Task: estimate the r²SCAN result for PdNb (space group Pmma, no. 51) (keeping the VPd lattice) (remark: without LO-TO splitting).
Answer: highest zone-center phonon frequency 302 cm⁻¹